First-principles data

[DD-PBE0 on HSE06 geometries] alpha-Al2O3, Ga_Al-Cu_i pair, charge +3, spin 1, about C1 symmetry, nucleus: Cu with 6 O at 1.90 to 1.92 Å and 1 Al at 2.28 Å, part of the defect and with the most spin (remark: not checked against measurements): C_Q(⁶³Cu) = 4.33 MHz